Task: estimate the ωB97M-V/SMD//B3LYP-D4 result for the aqueous cleavage of the Si-O bond of Si(OSiH3)(OH)2-OSiH3 (a cluster model of SiO2) by OH⁻ with N(CH3)4⁺ (3 further explicit waters, etchant at 1 mol/L, its parts already together, associative path) (remark: this method missed its lab check).
Answer: G(reactant complex) − G(separated reactants) at 25 °C -27.2 kJ mol⁻¹, ΔG_TS1 referenced to the separate reactants (Si–O bond making and H transfer, T = 25 °C) 30.3 kJ mol⁻¹, free energy ΔG of the reaction intermediate referenced to infinitely separated reactants (adduct, 25 °C) -4.4 kJ mol⁻¹, relative free energy of TS2 at 25 °C (Si-O cleavage, separated reactants taken as zero) 20.3 kJ mol⁻¹ and relative Gibbs energy of the post-reaction complex (25 °C, separated reactants as zero) -20.5 kJ mol⁻¹

Task: estimate the r²SCAN-D4/SMD//B3LYP-D4 result for the aqueous cleavage of the Si-N bond of Si(NHSiH3)(OH)2-NHSiH3 (a cluster model of silicon nitride) by H3PO4 (3 further explicit waters, etchant at 1 mol/L, associative path) (remark: this method missed its lab check).
Answer: G(reactant complex) − G(separated reactants) at 25 °C 13.6 kJ mol⁻¹, ΔG‡(TS1) vs. separated reactants (Si–O formation, 25 °C) 36.3 kJ mol⁻¹, free energy ΔG of the reaction intermediate referenced to infinitely separated reactants (adduct, 25 °C) -1.4 kJ mol⁻¹, relative free energy of TS2 at 25 °C (Si-N cleavage, separated reactants taken as zero) 13.8 kJ mol⁻¹ and relative Gibbs energy of the post-reaction complex (25 °C, separated reactants as zero) -44.4 kJ mol⁻¹

Task: estimate the PBE0-D3(BJ)/SMD//B3LYP-D4 result for NH2O⁻-induced Si–Si cleavage of Si(SiH3)(OH)2-SiH3 in water (cluster model for Si) (plus 3 explicit H2O, etchant conc. 1 M, proceeding associatively) (remark: this method missed its lab check).
Answer: G(reactant complex) − G(separated reactants) at 25 °C -29.5 kJ mol⁻¹, ΔG‡(TS1) vs. separated reactants (Si–O formation, 25 °C) 9.9 kJ mol⁻¹, G(first intermediate, adduct) − G(separated reactants) at 25 °C -0.3 kJ mol⁻¹, Gibbs energy change from the separated reactants to transition state 2 (Si–Si bond scission) at 25 °C 4.4 kJ mol⁻¹, G_rel of intermediate 2 after bond scission and attachment of a new group to the center (25 °C, reference: separated reactants) -13.5 kJ mol⁻¹ and ΔG‡ for H transfer via TS3 measured from the separated reactants at 25 °C -11.5 kJ mol⁻¹

Q: What does r²SCAN-D4/SMD//B3LYP-D4 give for aqueous Y-O scission with F⁻ as the etching species (YF2(H2O)-OY(OH)2(H2O) cluster for Y2O3) (3 additional explicit water molecules, 1 M etchant, pathway in which the metal first binds the incoming group) (remark: this method missed its lab check; includes the metal's uptake of water; the metal may hold too few waters; forms with a further bridge, which can be much lower, were left out)?
A: The G(reactant complex) − G(separated reactants) at 25 °C is -70.8 kJ mol⁻¹, the ΔG‡(TS1) vs. separated reactants (Y–F formation, 25 °C) is -48.6 kJ mol⁻¹, the G(first intermediate) − G(separated reactants) at 25 °C (intermediate with the bond intact and a new non-water group on the metal) is -87.0 kJ mol⁻¹, the ΔG‡ of TS2 (2 H transfers) measured from the separated reactants at 25 °C is -56.7 kJ mol⁻¹, the G(INT2) − G(separated reactants) at 25 °C (bond intact, new non-aqua ligand on the metal) is -52.2 kJ mol⁻¹ and the ΔG‡ for Y-O bond cleavage via TS3 measured from the separated reactants at 25 °C is -46.7 kJ mol⁻¹.

Task: estimate the DLPNO-CCSD(T)/CBS//B3LYP-D4 plus ωB97M-V/SMD solvation result for aqueous-phase silicon–nitrogen bond hydrolysis assisted by H3PO4 in silicon nitride modeled as the SiF3-NHSiH3 cluster (plus 3 explicit H2O, etchant conc. 1 M, proceeding associatively) (remark: this method missed its lab check).
Answer: G(reactant complex) − G(separated reactants) at 25 °C 23.2 kJ mol⁻¹, G(first intermediate, adduct) − G(separated reactants) at 25 °C 25.1 kJ mol⁻¹, ΔG‡ of TS2 (2 H transfers) measured from the separated reactants at 25 °C 56.3 kJ mol⁻¹, G_rel of intermediate 2 (adduct, 25 °C, reference: reactants at infinite separation) -6.5 kJ mol⁻¹, G_rel of the 3rd TS (Si-O bond-forming step, T = 25 °C, zero at separated reactants) 13.7 kJ mol⁻¹ and free energy of adduct intermediate IM3 with respect to the isolated reactants at 25 °C -14.5 kJ mol⁻¹

Task: estimate the ωB97M-V/SMD//B3LYP-D4 result for neutral aqueous hydrolysis of Si(OSiH3)F2–OSiH3 (a cluster mimicking SiO2) at the Si–O bond (3 additional explicit water molecules, pure water, associative mechanism) (remark: this method missed its lab check).
Answer: G(reactant complex) − G(separated reactants) at 25 °C 23.1 kJ mol⁻¹, ΔG‡(TS1) vs. separated reactants (Si–O formation, 25 °C) 38.6 kJ mol⁻¹, G(first intermediate, adduct) − G(separated reactants) at 25 °C 25.6 kJ mol⁻¹, G_rel of intermediate 2 (adduct, 25 °C, reference: reactants at infinite separation) 34.2 kJ mol⁻¹, ΔG‡ for H transfer via TS3 measured from the separated reactants at 25 °C 42.6 kJ mol⁻¹ and free energy of adduct intermediate IM3 with respect to the isolated reactants at 25 °C 41.1 kJ mol⁻¹

Q: What does r²SCAN-D4/SMD//B3LYP-D4 give for aqueous-phase Si–N bond breaking by H2SO4 in silicon nitride modeled by the Si(OH)3-NH2 cluster (3 extra explicit H2O, [preassociated etchant] = 1 M, associative mechanism) (remark: this method missed its lab check)?
A: The G(reactant complex) − G(separated reactants) at 25 °C is -26.0 kJ mol⁻¹, the free energy ΔG of the reaction intermediate referenced to infinitely separated reactants (adduct, 25 °C) is -41.3 kJ mol⁻¹, the free energy of the second transition state (Si–N bond breaking and 2 hydrogen transfers) with respect to the isolated reactants at 25 °C is -11.8 kJ mol⁻¹ and the relative Gibbs energy of the post-reaction complex (25 °C, separated reactants as zero) is -85.3 kJ mol⁻¹.

Q: What does ωB97M-V/SMD//B3LYP-D4 give for the aqueous cleavage of the Si-H bond of Si(OSiH3)(SiH3)(OH)-H (a cluster model of silicon with oxygen) by F⁻ (plus 3 explicit H2O, etchant conc. 1 M, proceeding associatively) (remark: this method missed its lab check)?
A: The G(reactant complex) − G(separated reactants) at 25 °C is 25.1 kJ mol⁻¹, the ΔG‡(TS1) vs. separated reactants (Si–F formation, 25 °C) is 34.8 kJ mol⁻¹, the free energy ΔG of the reaction intermediate referenced to infinitely separated reactants (adduct, 25 °C) is 21.8 kJ mol⁻¹, the Gibbs free energy of TS2 (Si–H cleavage and 2 H transfers) relative to the separated reactants at 25 °C is 67.0 kJ mol⁻¹ and the relative Gibbs energy of the post-reaction complex (25 °C, separated reactants as zero) is -71.3 kJ mol⁻¹.

Task: estimate the r²SCAN-D4/SMD//B3LYP-D4 result for the aqueous cleavage of the Si-N bond of SiH(OH)2-NHSiH3 (a cluster model of silicon nitride) by water (3 further explicit waters, in pure water, direct path with no adduct) (remark: this method missed its lab check).
Answer: G(reactant complex) − G(separated reactants) at 25 °C 9.0 kJ mol⁻¹, G_rel of the TS (Si–O formation + Si–N scission + 3 H transfers, 25 °C, zero at isolated reactants) 70.7 kJ mol⁻¹ and relative Gibbs energy of the post-reaction complex (25 °C, separated reactants as zero) -25.7 kJ mol⁻¹

Q: What does ωB97M-V/C-PCM//B3LYP-D4 give for the aqueous-phase reaction between OH⁻ and SiH(OSiH3)2–OSiH3 (hydrogen silsesquioxane cluster model) that breaks the Si–O bond (plus 3 explicit H2O, etchant conc. 1 M, proceeding associatively) (remark: this method missed its lab check)?
A: The G(reactant complex) − G(separated reactants) at 25 °C is 39.7 kJ mol⁻¹, the ΔG_TS1 referenced to the separate reactants (Si–O bond making and H transfer, T = 25 °C) is 38.2 kJ mol⁻¹, the free energy ΔG of the reaction intermediate referenced to infinitely separated reactants (adduct, 25 °C) is -4.2 kJ mol⁻¹, the relative free energy of TS2 at 25 °C (Si-O cleavage, separated reactants taken as zero) is 20.8 kJ mol⁻¹ and the relative Gibbs energy of the post-reaction complex (25 °C, separated reactants as zero) is -10.3 kJ mol⁻¹.

Task: estimate the r²SCAN-D4/SMD//B3LYP-D4 result for the aqueous cleavage of the Hf-O bond of Hf(OH)3-OTi(OH)3 (a cluster model of doped or mixed HfO2) by H2O2 (keeping its O-O bond) (3 further explicit waters, etchant at 1 mol/L, a path on which the metal first binds the new group) (remark: this method missed its lab check; includes the metal's uptake of water; the metal may hold too few waters; forms with a further bridge, which can be much lower, were left out).
Answer: G(reactant complex) − G(separated reactants) at 25 °C -57.1 kJ mol⁻¹, relative Gibbs free energy of TS1 (Hf-O bond forming and 2 H transfers, 25 °C, separated reactants set to zero) -21.0 kJ mol⁻¹, G(first intermediate) − G(separated reactants) at 25 °C (intermediate with the bond intact and a new non-water group on the metal) -67.9 kJ mol⁻¹, ΔG(isolated reactants → TS2) at 25 °C (Hf-O formation and 2 H transfers in TS2) -36.3 kJ mol⁻¹, G(INT2) − G(separated reactants) at 25 °C (bond intact, new non-aqua ligand on the metal) -50.0 kJ mol⁻¹ and ΔG‡ for Hf-O bond cleavage via TS3 measured from the separated reactants at 25 °C -8.4 kJ mol⁻¹

Task: estimate the DLPNO-CCSD(T)/CBS//B3LYP-D4 plus ωB97M-V/SMD solvation result for the aqueous cleavage of the Si-Si bond of Si(SiH3)(CH3)(OH)-SiH3 (a cluster model of silicon with carbon) by HF (plus 3 explicit H2O, etchant conc. 1 M, proceeding associatively) (remark: this method missed its lab check).
Answer: G(reactant complex) − G(separated reactants) at 25 °C 22.6 kJ mol⁻¹, relative Gibbs free energy of TS1 (Si-F bond forming and 2 H transfers, 25 °C, separated reactants set to zero) 91.3 kJ mol⁻¹, free energy ΔG of the reaction intermediate referenced to infinitely separated reactants (adduct, 25 °C) 79.1 kJ mol⁻¹, ΔG‡ of TS2 for Si–Si scission with 2 H transfers at 25 °C, measured from the separated reactants 96.2 kJ mol⁻¹ and relative Gibbs energy of the post-reaction complex (25 °C, separated reactants as zero) -99.1 kJ mol⁻¹